First-principles data

yttrium niobate (YNbO₄) (P2/c, #13) | r2SCAN | closest interatomic contact involving niobium: 1.858 angstrom